Calculated properties

Task: estimate the r2SCAN result for Sc2FeCo5B2 in P4/mbm.
Answer: compression modulus 191 GPa

Q: What does r2SCAN give for a neutral missing Bi atom in LaBi7Sc7SbO24 in R3 (Bi-rich)?
A: The defect formation energy is -1.01 eV.